Crystal  Space group  Case  Functional  Remark  Result
Ti2Sn  P6_3/mmc, hexagonal  calcium-for-tin substitution (Ca_Sn), 1/12 substitution  HSE  doubtful: the average over energy may be far from the value at the Fermi level itself, and can even change the other way  density of electronic states g(E) within roughly 0.4 eV on either side of the Fermi level 0.506 states/eV per atom
Ni7Sn8  P2/m, monoclinic  neutral nickel monovacancy (V_Ni) (site 1 of 5), supercell of 30 atoms  GGA-PBEsol  -  density of electronic states g(E) within roughly 0.4 eV on either side of the Fermi level 0.433 states/eV per atom
V7Al  Cmmm, orthorhombic  -  LDA  -  density of electronic states g(E) within roughly 0.4 eV on either side of the Fermi level 1.237 states/eV per atom
Hf4Ru7Ge6  Im-3m, cubic  yttrium-for-hafnium substitution (Y_Hf), 1/8 substitution  rev-vdW-DF2  -  density of electronic states g(E) within roughly 0.4 eV on either side of the Fermi level 0.568 states/eV per atom
Ta7Mo  Cmmm, orthorhombic  hafnium-for-tantalum substitution (Hf_Ta) (next to 8 Ta), 7.14% Hf substitution  mBEEF  -  density of electronic states g(E) within roughly 0.4 eV on either side of the Fermi level 1.218 states/eV per atom
Pd4Ni2Ge2Si  Amm2, orthorhombic  -  r2SCAN-L  -  density of electronic states g(E) within roughly 0.4 eV on either side of the Fermi level 0.286 states/eV per atom
La2Ni4AlP3  P-4m2, tetragonal  gallium-for-aluminum substitution (Ga_Al), 1/4 substitution  r2SCAN+rVV10+SOC  -  density of electronic states g(E) within roughly 0.4 eV on either side of the Fermi level 0.534 states/eV per atom
MgSc2Si2  P4/mbm  Mn substituting for Sc, 1 in 12  r²SCAN  -  density of electronic states g(E) within roughly 0.4 eV on either side of the Fermi level 0.380 states/eV per atom; spin polarization near the Fermi level 7.43 %; cell spin magnetic moment 3.757 μB; maximum site-projected spin moment 4.063 μB